DFT results

WC run on Ge₂NbSc₂Ti [P4̄m2, tetragonal] finished: average DOS within approximately ±0.4 eV of the Fermi level = 0.771 states/eV per atom
HSE run on Ga₂Sn₂Y₃ [C2/m, monoclinic] finished: average DOS within approximately ±0.4 eV of the Fermi level = 0.470 states/eV per atom, Hill-averaged shear modulus GH = 40.02 GPa, Young's modulus (Voigt–Reuss–Hill average) = 101.0 GPa, Voigt-Reuss-Hill Poisson ratio ν_VRH = 0.262, polycrystalline longitudinal sound velocity = 4.482 km/s, aggregate shear-wave velocity VS = 2.546 km/s
r²SCAN run on Au₅Cu₃Sn₈ [P3̄m1, trigonal], Bi-on-Sn substitution (BiSn) (site 4 of 4), 1 in 24 finished: average DOS within approximately ±0.4 eV of the Fermi level = 0.338 states/eV per atom
GGA-PBEsol run on Cu₄Ga₂ScZr [P6̄m2, hexagonal] finished: average DOS within approximately ±0.4 eV of the Fermi level = 0.449 states/eV per atom